When Na2LiFeF6 (space group Fm-3m) is calculated with HSE, the computed minimum direct band gap is 5.11 eV and the volumetric mass density is 3.14 g cm⁻³.
When rubidium tellurite (space group P-3) is calculated with r²SCAN, the enthalpy of formation is -1.6 eV/atom.
When Np2Co3Si (space group P6_3/mmc) is calculated with r²SCAN, the cell volume per atom is 14 A^3/atom.
We ran r²SCAN on Sr2PtIrO5 (space group P4/m) (spin-paired calculation) and found that its volumetric mass density is 8.69 g cm⁻³, its atomisation energy per atom is 5.16 eV/atom and its N(E_F) is 0.319 per eV per atom.